Computed values

formula & space group & system & expt. & functional & remark & enthalpy of formation [eV per atom] \\
\hline
AlIn3O6 & R-3 & R3 order with 12% unlike pairs & - & r²SCAN & - & -2.17 \\
CoPdNi$_{2}$ & C2/m, No. 12 & - & - & PET-OMat-S (machine-learned potential) & - & 0.05 \\
LiCoOSe & R3m & - & - & r²SCAN & doubtful: it includes the strain energy of another functional's geometry & -1.09 \\
ZrPtSe4 & P-3m1 & - & - & r²SCAN & doubtful: it includes the strain energy of another functional's geometry & -0.99 \\
ScAsSe$_{2}$Te$_{2}$ & P-6m2, No. 187 & - & - & GGA-PBE & doubtful: it includes the strain energy of another functional's geometry & -0.48 \\
Cs$_{2}$K$_{3}$AgO$_{2}$Te & P-4m2, No. 115 & - & - & r²SCAN & - & -1.12 \\
TaSnS$_{4}$ & P-3m1, No. 164 & - & - & r²SCAN & doubtful: it includes the strain energy of another functional's geometry & -0.78 \\
α-quartz GeO2 & P3121 & - & formation enthalpy -131.7 kcal/mol (quartz type) & DFT-LDA & - & -1.86 \\